Simulation summary

Formula & Space group & System & Method & Surface energy [J/m²] \\
\hline
Ti6C4Sb3 & P-6m2 & (0001) surface & r2SCAN & 0.04 \\
orthorhombic Re5 W3 Zr4 (101) surface & Amm2, #38 & - & r2SCAN & 3.06 \\
orthorhombic Co1 Si2 Th1 W1 (100) surface & Cccm, #66 & - & r2SCAN & 1.80 \\
trigonal Ba3 Ge13 Sr4 (21-31) surface & P3, #143 & - & r2SCAN & 0.55 \\